{"compound": "the reaction CH3* + O* → CH2* + OH* on Ir(211)", "method": "rev-vdW-DF2", "transition-state C–H bond length for the bond being broken [Å]": 1.62, "H–O distance in the transition state, forming bond [Å]": 1.37, "magnitude of the TS imaginary frequency with the slab atoms held fixed [cm^-1]": 1509, "q_ads(TS), net Bader charge [e]": -0.73, "change in forward activation energy on including zero-point energy [eV]": -0.13}
{"compound": "WSi₂ deposition via W(C₆H₆)₂(g) + Si₂H₆(g) → WSi₂(s) + 6 C₂H₂(g) + 3 H₂(g)", "method": "RPBE//rev-vdW-DF2", "remark": "this method missed its lab check, putting depositions too far uphill", "reaction energy from total electronic energies [eV]": 9.27, "reaction free energy at 200 °C with each gas at 1 bar [eV]": 3.54, "reaction free energy at 300 °C with each gas at 1 bar [eV]": 2.48, "reaction free energy at 400 °C with each gas at 1 bar [eV]": 1.40}